First-principles data

Q: What does PBEsol give for Pt3Pd2In (space group Fddd) ((001)-plane biaxial strain: -3%, cell clamped out of plane)?
A: The mean density of states in a window of roughly ±0.4 eV centred on EF is 0.788 states/eV per atom and the mean in-plane normal stress in the tension-positive convention is -17.55 GPa.

Task: estimate the r2SCAN result for In4SnS4 (space group Pa-3) (constrained to the In4SnSe4 lattice).
Answer: electron effective mass 0.17 m₀